When Ta$_4$GaC$_2$ (Cmcm) is calculated with r2SCAN, the Bader partial charge averaged over Ta sites is 1.31 e, the Bader partial charge averaged over Ga sites is -1.16 e and the Bader partial charge averaged over C sites is -2.03 e. We ran HSE06 on BaNiF$_6$ (R-3m) and found that its calculated energy gap is 4.07 eV. We ran r2SCAN on Ho2Zn(SO4)2(TeO3)2 (P-1) and found that its Te 5p orbital occupancy per atom is 1.9, its occupied Te 5p band centre relative to the VBM is -3.88 eV, its S 3p orbital occupancy per atom is 1.2, its occupied S 3p band centre relative to the VBM is -6.63 eV, its O 2p orbital occupancy per atom is 4.9 and its occupied O 2p band centre relative to the VBM is -2.88 eV. We ran r2SCAN on Sc$_2$CoCu$_2$ (I4/mmm) and found that its colour parameter L* is 71, its a* coordinate in CIELAB color space is 4, its yellowness (b*) is -5 and its C* (CIELAB color) is 7.